Calculated properties

According to WC, MoIr₂ [P6/mmm] (on the lattice of MoNi2) has a calculated bandgap energy of 0.00 eV.

At the rSCAN level, La₄HfZrO₁₀ [Amm2] (remark: doubtful: it includes the strain energy of another functional's geometry) shows a ΔE_f of -3.77 eV atom⁻¹.

At the PBEsol level, dhcp Co (spins alternating (11-20) planes) shows a total magnetic moment per atom of 0.00 μB/atom. Experiment gives Co (fcc, Fm-3m) a saturation moment per atom of 1.74 μB (saturation magnetization).

According to r2SCAN, Cu₂GaAlO₂Se₂ [C2] has a mean density of states in a window of roughly ±0.2 eV centred on E_F of 0.029 states/eV per atom.

According to PBEsol, Na₂MnSnS₄ [I4̄] (on the lattice of Na2MnSnSe4) has a nearest-neighbor distance averaged over all atoms of 2.569 angstrom and an average S-site bond length (4 nearest neighbors) of 2.727 angstrom.

According to rev-vdW-DF2, Sn₂MoSe₂Te₄ [P3m1] has a mean atomic volume of 26.7 Å3/atom.

At the rVV10 level, NiSe2 [R-3m] shows a theoretical density of 5.767 g/cc, a nearest-neighbor distance averaged over all atoms of 2.433 angstrom, a length of lattice vector a of 3.633 angstrom and an average Se-site bond length (3 nearest neighbors) of 2.433 angstrom. Experimentally, NiSe2 (pyrite, Pa-3) has a density of 6.72 g/cm³ (powder, 298 K, pycnometry).

According to r2SCAN, Sc2Pd3Ag [P4mm] has a mean atomic volume of 17.3 Å3/atom.

According to MACE-MPA-0 (machine-learned potential), La₂Sc₄Sb₂S [Cm] has an incompressibility of 48 GPa.

According to PBEsol, SrCa₃S₄ [Cmmm] has a directional harmonic mean hole mass ⟨1/m_h*⟩⁻¹ of 0.477 m₀.

According to r2SCAN+D3(BJ), C50H48N6S2 [P-1] (remark: doubtful: the cell isn't fully relaxed; without LO-TO splitting) has a maximum zone-center phonon frequency (no LO-TO splitting) of 3258 cm⁻¹.

At the mTASK level, B₂Al₄P₃Sb₃ [P4̄m2] (remark: doubtful: the gap is so narrow that the bands may be inverted) shows a conduction-band effective mass of 0.25 m₀.